DFT results

Ge in Fd-3m, cubic, N_i at the Lomer dislocation, Burgers vector 1/2⟨110⟩, line along ⟨110⟩, glide plane (001), core structure: 5/7 ring, one defect per 16.1 Å of line by r²SCAN (remark: the crystal between the cell's cores is strongly sheared) => shortest bond length of N at the dislocation core in the +1 charge state 1.84 Å, Löwdin charge on N at the dislocation core in charge state +1 -0.82 e, distance r from the core center, most stable site, charge state +1 6.7 Å, excess Voronoi volume of its most stable site in the clean dislocation core, for charge state +1 -1.4 %